DFT (PBEsol) run on A15 V3Sn (Pm-3n), Mg substituting for Sn, 1 in 8 finished: D(E) averaged from about 0.4 eV below to about 0.4 eV above EF = 1.420 states/eV per atom